Simulation summary

compound & system & theory & remark & result \\
\hline
clean Rh(111) surface & surface Rh atom (bonded to 9 Rh, and to Cl of the adsorbate; level with the adsorbate-free surface's top heavy atom; one of 10 alike) beside reacted GeCl4 (split into Ge (on Rh) and 4 × Cl (on Rh)), coverage 1.01 × 10¹⁴ cm⁻² & r2SCAN ΔSCF on r2SCAN+rVV10 geometries & its lab check passed, but had no case like this; other products may be lower & core-level Rh 3d5/2 binding energy (from the Fermi level, calibrated to one measured line) 306.98 eV; core-level Rh 3d5/2 binding-energy shift (relative to the substrate's own line) -0.24 eV; initial-state part of the Rh 3d5/2 shift (relative to the substrate's own line) -0.31 eV; final-state (screening) part of the Rh 3d5/2 shift (relative to the substrate's own line) 0.07 eV \\
amorphous gallium zinc oxide (Ga:Zn = 2:1 in atomic ratio) with interstitial oxygen & at a site where it rests at charge 0 as a peroxide ion, with O bonded to Ga at 1.89 Å, Zn at 2.10 Å, and O bonded to Ga at 1.95 Å, Zn at 2.16 Å, Zn at 2.22 Å & DD-PBE0 & a learned potential made the glass; not checked against measurements, and a related check on crystals missed; a single hole may be bound too weakly; one site in one model; includes a lasting rearrangement of the glass & transition level below conduction band (0/-1) 1.81 eV; transition level below conduction band (-1/-2) 2.71 eV; transition level above valence band (0/-1) 2.84 eV; transition level above valence band (-1/-2) 1.94 eV \\